- CsMgScS3 (Cmcm): DFT-HSE06 calculated bandgap energy 3.3 eV
- Bi2O2(C4O4) (C2/m, monoclinic): Boltzmann equation in the hybrid HSE06+D3 κ_L,max/κ_L,min at 300 K (HSE06, BTE) 4.56, off-diagonal share of the phonon thermal conductivity at 300 K calculated with HSE06 11.36 %, mean fractional phonon linewidth ⟨Γ/ω⟩ at T = 300 K from HSE06 5.3 %, lattice thermal conductivity along the least conductive direction at 300 K (BTE, HSE06) 0.81 W/(m K), average lattice thermal conductivity at 300 K from the Boltzmann transport equation (HSE06) 2.39 W/(m K)